First-principles data

DFT (r2SCAN) run on TaNi14Cu (space group P4/mmm) finished: Cu quadrupolar coupling constant CQ (absolute value) = 0.664 MHz, highest NQR transition frequency for Cu = 0.332 MHz
DFT (r2SCAN) run on BaScV2O8 (space group P-3m1) finished: Sc quadrupolar coupling constant CQ (absolute value) = 14.8 MHz, highest NQR transition frequency for Sc = 3.17 MHz, vanadium electric field gradient (Vzz) = -0.01 ×10²¹ V/m²
DFT (r2SCAN) run on SrPt3Zn2 (space group P6/mmm) finished: Zn quadrupolar coupling constant CQ (absolute value) = 23.0 MHz, highest NQR transition frequency for Zn = 6.89 MHz
DFT (r2SCAN) run on AuScGeS3 (space group Cmcm) finished: Ge quadrupolar coupling constant CQ (absolute value) = 39.3 MHz, highest NQR transition frequency for Ge = 6.46 MHz
r2SCAN+rVV10 run on K2ZnSbH (space group P2_1/m) finished: Sb quadrupolar coupling constant CQ (absolute value) = 147 MHz, highest NQR transition frequency for Sb = 42.8 MHz, hydrogen electric field gradient (Vzz) = 0.66 ×10²¹ V/m², asymmetry parameter η of the H EFG tensor = 0.06, H quadrupolar coupling constant CQ (absolute value) = 0.045 MHz, highest NQR transition frequency for H = 0.035 MHz
r2SCAN+U run on MnSbO2(PO4) (space group Pbcn) finished: Sb quadrupolar coupling constant CQ (absolute value) = 140 MHz, highest NQR transition frequency for Sb = 37.8 MHz, phosphorus electric field gradient (Vzz) = -4.43 ×10²¹ V/m², asymmetry parameter η of the P EFG tensor = 0.10
DFT (r2SCAN) run on TiNbMnCo (space group P4mm) finished: Nb quadrupolar coupling constant CQ (absolute value) = 19.2 MHz, highest NQR transition frequency for Nb = 3.19 MHz, manganese electric field gradient (Vzz) = 0.63 ×10²¹ V/m², asymmetry parameter η of the Mn EFG tensor = 0.00, Mn quadrupolar coupling constant CQ (absolute value) = 5.04 MHz, highest NQR transition frequency for Mn = 1.51 MHz
DFT (r2SCAN) run on Nb2Ni2Ir (space group P4/mbm) finished: Ni quadrupolar coupling constant CQ (absolute value) = 26.6 MHz, highest NQR transition frequency for Ni = 13.6 MHz
DFT (r2SCAN) run on Zr2Be2Zn (space group Cmmm) finished: Be quadrupolar coupling constant CQ (absolute value) = 0.403 MHz, highest NQR transition frequency for Be = 0.221 MHz, zinc electric field gradient (Vzz) = 4.15 ×10²¹ V/m², asymmetry parameter η of the Zn EFG tensor = 0.97, Zn quadrupolar coupling constant CQ (absolute value) = 12.2 MHz, highest NQR transition frequency for Zn = 3.25 MHz
DFT (r2SCAN) run on HfCuGe (space group Pnma) finished: Cu quadrupolar coupling constant CQ (absolute value) = 7.98 MHz, highest NQR transition frequency for Cu = 4.27 MHz, germanium electric field gradient (Vzz) = 7.54 ×10²¹ V/m², asymmetry parameter η of the Ge EFG tensor = 0.22, Ge quadrupolar coupling constant CQ (absolute value) = 35.8 MHz, highest NQR transition frequency for Ge = 5.94 MHz
DFT (r2SCAN) run on Na2BaPtH8 (space group P-3m1) finished: Ba quadrupolar coupling constant CQ (absolute value) = 44.7 MHz, highest NQR transition frequency for Ba = 22.4 MHz
DFT (r2SCAN) run on Hf2NbIn (space group P4/mmm) finished: Nb quadrupolar coupling constant CQ (absolute value) = 87.4 MHz, highest NQR transition frequency for Nb = 14.6 MHz, indium electric field gradient (Vzz) = -6.95 ×10²¹ V/m², asymmetry parameter η of the In EFG tensor = 0.00, In quadrupolar coupling constant CQ (absolute value) = 130 MHz, highest NQR transition frequency for In = 21.6 MHz